Computed values

wurtzite AlN [P63mc], O on N's site next to interstitial H, charge 0 | DFT-r2SCAN | Al Bader charge averaged over 2 atoms located 1.5 Å from the center of the defect 2.42 e | N Bader charge averaged over 4 atoms located 2.6 Å from the center of the defect -2.38 e | Al Bader charge averaged over 2 atoms located 2.6 Å from the center of the defect 2.41 e | Al Bader charge averaged over 2 atoms located 2.7 Å from the center of the defect 2.41 e | Q_N (Bader, single atom at r = 3.2 Å from the defect centre) -2.40 e | Q_N (Bader, single atom at r = 3.5 Å from the defect centre) -2.38 e